DFT results

| formula | space group | system | experiment | functional | remark | calculated energy band gap [eV] |
|---|---|---|---|---|---|---|
| 2H-copper aluminum oxide | - | +2.4% [11-20] uniaxial strain, lateral dimensions fixed | - | HSE06 hybrid DFT | - | 3.42 |
| K2SnH5F | No. 107 | - | - | HSE06 hybrid DFT | - | 2.72 |
| hafnium niobium platinum sulfide (HfNbPtS6) | No. 156 | under biaxial strain of -3% in the (0001) plane | - | r²SCAN+rVV10 | - | 0.00 |
| MgCdTe2 | P-4m2 | - | - | r2SCAN meta-GGA | - | 1.95 |
| SnPtSSe3 | Pm | - | - | LAK | - | 0.96 |
| magnesium cadmium zinc oxide (Mg3Cd2Zn3O8) | No. 8 | - | - | HSE06@PBE | - | 2.06 |
| NiAg2Mn2O6 | R3 | at 2 GPa | - | AM05 | - | 0.70 |
| InGa2AlSb4 | C2 | - | - | HSE06 hybrid DFT | - | 0.98 |
| Fr3KBr4 | Cmmm | - | - | DD-r²SCANH | - | 6.69 |
| potassium lithium sulfide (KLi3S2) | No. 166 | - | - | HSE06 hybrid DFT | - | 4.48 |
| L12 Fe3Ga | - | -2.25% [111] uniaxial strain | - | r²SCAN+SOC | - | 0.00 |
| lead cadmium sulfide (Pb3CdS4) | No. 123 | - | - | optB88-vdW | doubtful: the gap is so narrow that the bands may be crossed or inverted | 0.08 |
| CZTS | No. 39 | - | - | HSE06 hybrid DFT | - | 0.00 |
| Ga4Se3S | No. 186 | -1.2% [1-100] uniaxial strain | - | rev-vdW-DF2 | - | 0.92 |
| W2B | I4/mcm | at 3 GPa | W2B (I4/mcm) at ambient pressure: band gap = 0 eV (a metal, no gap) | HSE06 hybrid DFT | - | 0.00 |
| Fe7Pd | I4/mmm | on the lattice of Fe7Ni | - | r2SCAN meta-GGA | - | 0.00 |